Computed values

Formula & Space group & Method & Result & expt. \\
\hline
NiPd$_3$In$_8$ & Pm$\bar{3}$m, no. 221 & DFT-r2SCAN & density 8.452 g cm⁻³; mean nearest-neighbour (NN) spacing 2.707 angstrom; lattice constant a 6.339 angstrom; mean Pd–neighbor distance (8 nearest neighbors) 2.764 angstrom; mean Ni–neighbor distance (8 nearest neighbors) 2.688 angstrom & - \\
Ga$_2$PBi & I$\bar{4}$2d, no. 122 & DFT-HSE06 & density 6.202 g cm⁻³; mean nearest-neighbour (NN) spacing 2.476 angstrom; lattice constant a 5.908 angstrom; length of lattice vector c 11.64 angstrom; mean Ga–neighbor distance (2 nearest neighbors) 2.396 angstrom & - \\
ordered Sn$_{0.5}$Ge$_{0.125}$Si$_{0.375}$ & Cm, no. 8 & DFT-r2SCAN & density 4.752 g cm⁻³; mean nearest-neighbour (NN) spacing 2.609 angstrom; lattice constant a 14.17 angstrom; lattice parameter b 4.278 angstrom; length of lattice vector c 7.397 angstrom; conventional-cell β 100.1 deg & - \\
AgCd$_2$GaSe$_4$ & I$\bar{4}$, no. 82 & DFT-r2SCAN & density 5.556 g cm⁻³; mean nearest-neighbour (NN) spacing 2.511 angstrom; lattice constant a 5.970 angstrom; length of lattice vector c 12.04 angstrom; average Ag-site bond length (4 nearest neighbors) 2.637 angstrom & AgCd2GaSe4 (orthorhombic wurtzite superstructure): density 5.763 g/cm³ (calculated from lattice parameters) \\